Calculated properties

1. PdAl2 in Fm-3m, (311) surface, 8.9 Å film: DFT-r2SCAN work function 4.36 eV
2. orthorhombic TiSi in Cmmm, (100)-oriented surface, thickness t = 7.2 Å: DFT-PBE work function 3.93 eV
3. zinc-blende TaC, (110)-oriented surface, thickness t = 5.1 Å: revPBE work function 3.87 eV; vs expt.: TaC (Fm-3m): work function = 3.93 eV (298 K)
4. PtNi2CuAl6 in P3m1, (11-20) surface, 6.1 Å film: DFT-r2SCAN work function 4.76 eV
5. monoclinic ScVB₂ in P2₁/m, (010)-oriented surface, thickness t = 7.6 Å: DFT-PBEsol work function 3.60 eV
6. ZnIn2S4, sheet: PBE+D3 (remark: doubtful) work function 6.56 eV
7. Si2CGe in R3m, (11-20) surface, 5.1 Å film: DFT-r2SCAN work function 4.98 eV
8. rhombohedral Ru₂RhCo₂ in R3m, (112̄0)-oriented surface, thickness t = 6.5 Å: DFT-r2SCAN (remark: doubtful) work function 4.50 eV
9. orthorhombic Ti₂ZnSn in Pmmm, (110)-oriented surface, thickness t = 9.5 Å: DFT-PBE work function 3.89 eV
10. monoclinic TiIrSi₂ in P2₁/m, (010)-oriented surface, thickness t = 8.0 Å: DFT-PBE work function 4.60 eV
11. NiMg in Pm-3m, (110) surface, 8.5 Å film: DFT-PBE work function 3.82 eV
12. monoclinic WGeSi in Cm, (010)-oriented surface, thickness t = 9.2 Å: DFT-r2SCAN work function 4.38 eV